Calculated properties

Calculations on In4Sn2SeS [I-4] with WC (remark: doubtful: it includes the strain energy of another functional's geometry) yield an energy of mixing from In2SnSe and In2SnS in the I-42d structure of 1.012 meV/atom.